Calculated properties

LaCoIn5 in P4/mmm, +2.25% shear strain between [100] and [001]; revTPSS; mean density of states in a window of roughly ±0.2 eV centred on EF 0.401 states/eV per atom
tetragonal Sr2MgPd4Sb3 in P-4m2; DFT (PBEsol); mean density of states in a window of roughly ±0.2 eV centred on EF 0.408 states/eV per atom
tetragonal MgGa6Al in P4/mmm, under an applied pressure of 5 GPa; DFT (PBEsol); mean density of states in a window of roughly ±0.2 eV centred on EF 0.359 states/eV per atom
tetragonal ordered CsEuP0.5As0.5 in P4mm; MGGAC; mean density of states in a window of roughly ±0.2 eV centred on EF 2.675 states/eV per atom; spin polarization ratio near the Fermi energy 100 %; highest spin magnetic moment among all atomic sites 6.614 μ_B